Computed values

crystal; case; method; EB(Rh 3d5/2) (EF = 0, calibrated to one experimental line) [eV]; EB(Rh 3d5/2) − EB(substrate Rh 3d5/2) [eV]
bare (111)-oriented rhodium surface; "surface Rh atom (bonded to 9 Rh; level with the surface's top heavy atom; one of 16 alike)"; RPBE ΔSCF on r2SCAN+rVV10 geometries; 306.78; -0.44